compound; space group; system; functional; remark; result
BiTaO4; Pnna; W on Ta's site; HSE06; -; "charge-state transition level (0/+1) referenced to the VBM 3.44 eV; donor ionization energy (0/+1) 1.01 eV"
K2MgH4; I4/mmm; interstitial Mg (Mg_i); r2SCAN with HSE06 band edges; further charges may be stable; "number of unpaired spins in charge state +2 0.00; number of unpaired spins in charge state +1 1; number of unpaired spins in charge state 0 0.00"
BeSnAsP; I2_12_12_1; interstitial H atom (H_i); r2SCAN with HSE06 band edges; -; "no-phonon line energy for electron trapping by the defect in charge state 0 0.72 eV; relaxation energy E_rel (electron capture, initial charge 0) 0.29 eV; average vibrational quantum for electron capture by a centre of charge 0 76 meV; classical CC-diagram barrier to nonradiative electron trapping by a defect of charge 0 0.16 eV; vertical emission energy for radiative electron capture by the 0 state 0.43 eV; PL FWHM (300 K, electron capture, initial charge 0) 0.37 eV"
BiPS4; Ibca; (011) surface, ending in 2 S over BiS3, from the bulk band edges; HSE06; -; ionization potential (IP) 6.62 eV
WS2; P63/mmc; Ge migration by the interstitial mechanism, bulk 2H, charge 0; HSE06; r2SCAN's barrier changed by -0.12 eV from the smaller supercell to the larger, so it may not be converged in the cell's size; E_mig within the (0 0 1) plane 0.60 eV
alpha-vanadium pentoxide; Pmmn; S atom occupying an O lattice site (S_O), atomic position 4e: 0.25, 0.1, 0.49; DD-RSH-CAM; further charges may be stable; "charge-state transition level (+3/+4) referenced to the VBM 1.35 eV; charge-state transition level (+3/+4) under the CBM 3.13 eV; charge-state transition level (0/+3) referenced to the VBM 3.28 eV; charge-state transition level (0/+3) under the CBM 1.20 eV"
SrMg3SiN4; I4_1/a; Li atom occupying a Mg lattice site (LiMg), 16f (0.02, 0.41, 0.56); r2SCAN with HSE06 band edges; further charges may be stable; "no-phonon line energy for electron trapping by the defect in charge state 0 3.09 eV; relaxation energy E_rel (electron capture, initial charge 0) 0.63 eV; average vibrational quantum for electron capture by a centre of charge 0 68 meV; Huang–Rhys factor S (lower bound, electron capture, q = 0) 9.2; classical CC-diagram barrier to nonradiative electron trapping by a defect of charge 0 2.43 eV; vertical emission energy for radiative electron capture by the 0 state 2.46 eV"
calcium fluoride; Fm-3m; Y atom occupying a Ca lattice site next to a Ca-site vacancy (YCa–VCa); PBE0; the host may rearrange around Y_Ca–v_Ca(+1); charge-state transition level (0/+1) referenced to the VBM 1.67 eV
(0 1 0)-oriented YAlGe surface; Cmcm; Y-terminated, with Ge beneath; r2SCAN; -; E_vac − EF 2.49 eV
trigonal magnesium bismuthide; -; Te atom occupying a Bi lattice site (TeBi), growth conditions giving the lowest defect formation energy; r2SCAN+rVV10 with HSE06 band edges; -; formation energy with the Fermi level at midgap 0.22 eV
(1 0 0)-oriented pentacalcium trialuminate surface; Cmc2_1; terminated by 2 O, with CaAl beneath, from the bulk band edges; HSE06; -; ionization potential (IP) 6.22 eV
4H-SiC; P63mc; B on C's site next to S on C's site; HSE06; shallow levels aren't counted; "q_max (most positive stable charge) 1 e; most negative thermodynamically stable charge state -1 e"